DFT results

* CoI2O8 (Ama2), double counting: following, kelvin: 600: PBEsol+DMFT at 600 K proportion of states on the magnetic ions at that gap's poorer edge 65 %
* hexagonal La3NiAlS7 (P63): PBEsol+DMFT at 600 K proportion of states on the magnetic ions at that gap's poorer edge 28 %
* orthorhombic TiVO4 (Amm2), double counting: following, bands: r2scan, kelvin: 600: r²SCAN+DMFT at 600 K proportion of states on the magnetic ions at that gap's poorer edge 76 %